Calculated properties

| Crystal | Space group | Case | Method | Result |
|---|---|---|---|---|
| SnSi₅C₆ | #156 | (0001) plane strained biaxially by -1.2% | DFT-PBE | a 3.139 Å; lattice constant c 15.72 Å; density 4.101 g cm⁻³; mean nearest-neighbour distance 1.903 Å; min. C–1NN distance 1.846 Å; maximum first-shell C–neighbour separation r_max 2.050 Å |
| K₃Mn₂CoF₉ | #2 | - | PBE+U | a 5.999 Å; b 6.009 Å; lattice constant c 14.76 Å |
| Ge₃Si₃N₈ | #6 | (100) plane strained biaxially by +1.5% | DFT-PBEsol | a 7.783 Å; b 3.040 Å; lattice constant c 7.949 Å; density 4.233 g cm⁻³; mean nearest-neighbour distance 1.772 Å; min. Ge–1NN distance 1.826 Å |
| In₃Ga₂Al₃P₈ | #8 | (001) plane strained biaxially by -0.75% | DFT-r2SCAN | a 25.86 Å; b 3.944 Å; lattice constant c 6.932 Å; density 3.833 g cm⁻³; mean nearest-neighbour distance 2.385 Å; min. Al–1NN distance 2.340 Å |